Within EV93, a brannerite UTi₂O₆(010) slab (5.6 Å thick film) is found to have a largest spin moment on one atom of 2.022 μB.
Within optPBE-vdW, an Y₂FeCo₃(101̄0) slab in #194 (8.8 Å thick film) is found to have a density of states within about 0.2 eV of the Fermi level of 1.141 states/eV per atom, a spin polarisation near the Fermi level of -50.84 % and a largest spin moment on one atom of 2.201 μB.
an In₂GaTe₂Se(100) slab in #107 (6.3 Å thick film) was studied in HISS, where its work function equals 4.68 eV.
A (110) thin film of MnNi₂Al₃ (≈8 Å thick, Al → Zn substitution at the outermost Al sites) was studied in HSEsol, where its magnetic moment equals 0.65 μB per atom.
Within BEEF-vdW, ZrVCuAgGa₄ in #25 (remark: doubtful: it includes the strain energy of another functional's geometry) is found to have an energy of mixing from ZrVCu2Ga4 and ZrVAg2Ga4 in the P4mm structure of 23.61 meV/atom.
A (010) film of IrRhAl4 (about 7 Å thick (on the ordered crystal's own axes), with Co for the outermost Al) was studied in DFT-LDA, where its work function equals 4.53 eV.
Within DSH, neutral Tlᵢ in CsTlBr₂ in #166 (calculated in a cell of 28 atoms) is found to have a calculated widest gap near the Fermi level of 2.665 eV, a calculated gap between filled and empty levels of 2.036 eV, a net spin moment of the cell of 1 μB and a largest spin moment on one atom of 0.179 μB.
A (112̄0) thin film of LiZrSe₂ (roughly 11 angstroms thick) was studied in hybrid DFT (HSE06), where its calculated band gap equals 0.00 eV.
Within MACE-MPA-0 (machine-learned potential), neutral V_Rh in cubic CuRh₂O₄ (28-atom cell, μ_i = μ_i(pure element)) is found to have a formation energy of 1.27 eV.
Within DFT (r2SCAN), Ti₂MnSe₆ in #12 is found to have a density of states within about 0.4 eV of the Fermi level of 0.300 states/eV per atom, a spin polarisation near the Fermi level of 34.36 % and a largest spin moment on one atom of 3.324 μB.
Within DFT (r2SCAN), In_Sn in MgAg₂Sn in #123 (1 in every 8 substituted) is found to have a lattice constant a of 4.284 Å, a lattice constant c of 4.218 Å, a mean distance from the doped site to its 12 nearest neighbours of 3.005 Å and a change in volume per atom of -0.122 %.
a BaCuAs(110) slab in #109 (6.2 Å thick film) was studied in MACE-MPA-0 (machine-learned potential), where its surface energy equals 0.54 J/m².
Within hybrid DFT (HSE06), Ag₂CdGeS₄ in #121 is found to have a calculated band gap of 1.66 eV. Measurements on Ag2CdGeS4 (orthorhombic) find a band gap of 2.32 eV.
The (100) surface of Ag3Al in C2/m (6.0 Å film) was studied in DFT (r2SCAN), where its mean distance to the nearest neighbour equals 2.776 Å, its distance between the film's outermost nuclei equals 4.455 Å and its shortest distance between two atoms equals 2.759 Å.
Within BEEF-vdW, Hf2ZnSi in P-1 is found to have a density of states within about 0.4 eV of the Fermi level of 0.567 states/eV per atom.
A neutral Ga-on-In antisite (next to 1 Ga, 2 Se and 1 Te) in a sheet of In2Ga4Te5Se (36-atom cell) was studied in DFT (r2SCAN) (remark: doubtful), where its electron affinity equals 3.57 eV.